Calculated properties

tetragonal RbGaO in I-4m2 by r2SCAN => magnetization M 0.00 μB per atom
cubic ErYRh<sub>2</sub> in Fm-3m by r2SCAN => volume 19.5 Å³ per atom